Computed values

[Slack's formula on r2SCAN's elastic constants] trigonal Ce2N2S (space group P-3m1): κL (Slack, 300 K) = 14.6 W/mK